Compound; Space group; Case; Theory; Remark; Result
rock-salt vanadium(III) nitride; -; on the lattice of TiN; r²SCAN; "doubtful; without LO-TO splitting"; highest zone-center phonon frequency 333 cm-1
orthorhombic Mn5Co6Si; Immm, #71; +1.5% biaxial strain in the (001) plane; MACE-MPA-0 (machine-learned potential); -; "energy relative to the unstrained cell 5.931 meV/atom; mean in-plane stress, positive in tension 5.272 GPa"